Calculated properties

| crystal | symmetry | system | functional | remark | result |
|---|---|---|---|---|---|
| ordered PbS<sub>0.8</sub>Te<sub>0.2</sub> | Immm, #71 | neutral Pb vacancy defect (site 1 of 3), 30-atom supercell, elemental reference states | BEEF-vdW | doubtful: it includes the strain energy of another functional's geometry | ΔE<sub>f</sub> 1.81 eV |
| In2TeSe | P-3m1 | - | r²SCAN+rVV10 | - | direction-averaged hole mass m<sub>h</sub> (harmonic mean) 0.196 m_0 |
| PtFr<sub>2</sub>I<sub>6</sub> | - | film with its surfaces parallel to the (111) planes, approximately 13 Å thick, indexed in the ordered unit cell, with Rb on the outermost Fr sites | r²SCAN | - | electron affinity (EA) 4.83 eV |
| TiCoInSe<sub>3</sub> | P2<sub>1</sub>/m, #11 | neutral In self-interstitial, 36-atom host supercell | HSE | - | average DOS within approximately ±0.4 eV of the Fermi level 0.105 states/eV per atom; spin polarization around the Fermi energy -37.50 %; total spin magnetic moment of the cell 10.82 μB; largest atomic spin magnetic moment 2.037 μB |
| CuAl | - | film with its surfaces parallel to the (010) planes, approximately 8 Å thick, indexed in the ordered unit cell, with Ti on the outermost Al sites | HSE | - | average DOS within approximately ±0.2 eV of the Fermi level 0.434 states/eV per atom |
| SrAu2AgZn2 | P-3m1 | (10-10) surface, 11.6 Å film | HSE | - | theoretical VBM–CBM gap 0.00 eV |
| Pd<sub>7</sub>Y | Fm-3m, #225 | Ta dopant on an Y site, sublattice concentration 1/4 | r²SCAN | - | cell length a 7.962 Å; average distance from the dopant site to its 12 nearest neighbors 2.729 Å; atomic volume change ΔΩ/Ω<sub>0</sub> -1.250 % |
| GaAlAsSb | Cm | (010) surface, 5.3 Å film | r²SCAN | - | E<sub>surf</sub> 0.19 J m-2 |
| GaTa<sub>4</sub>TeSe<sub>3</sub>S<sub>4</sub> | R3m, #160 | - | PET-MAD-S 1.6 (machine-learned potential) | - | Debye temperature Θ<sub>D</sub> from the average sound velocity 226.7 K |
| SnZnPdIr | I-4m2, #119 | (100) facet, thickness t = 12.4 Å | HSE | - | theoretical VBM–CBM gap 0.00 eV |
| CaMg6Cu6 | P6/mmm | neutral Cu vacancy, 39-atom cell | r²SCAN | - | average outward relaxation of the first-neighbor shell around the defect -0.067 Å; maximum atomic displacement in the host lattice 0.622 Å |
| trigonal BaSi<sub>2</sub> | P-3m1, #164 | neutral Ba antisite on the Si site, 54-atom host supercell | r²SCAN+rVV10 | - | average DOS within approximately ±0.4 eV of the Fermi level 0.330 states/eV per atom |
| Ti<sub>2</sub>Mg<sub>2</sub>SrO<sub>7</sub> | Imm2, #44 | neutral O self-interstitial, 24-atom supercell, elemental reference states | GGA-PBEsol | - | ΔE<sub>f</sub> 1.19 eV |
| HfAuCu4 | F-43m | neutral Cu vacancy, 24-atom cell | optB86b-vdW | - | average DOS within approximately ±0.4 eV of the Fermi level 0.415 states/eV per atom |
| Al<sub>5</sub>Pd<sub>4</sub>Co | P4/mmm, #123 | (110) facet, thickness t = 6.3 Å | HISS | - | net magnetization 0.15 μB per atom |
| 1T-PdSe<sub>2</sub> | P-3m1, #164 | neutral Pd vacancy defect, 27-atom host supercell | DFT-LDA | - | average DOS within approximately ±0.4 eV of the Fermi level 0.470 states/eV per atom |